W$_{2}$Co$_{2}$BAs in Pmn2$_{1}$, no. 31 by LDA (remark: doubtful: it includes the strain energy of another functional's geometry) -> energy of formation -0.25 eV/atom
Ti$_{2}$SnGeO$_{8}$ in Immm, no. 71 by rigid-ion Morse (force field) -> volume 10.6 Å³/atom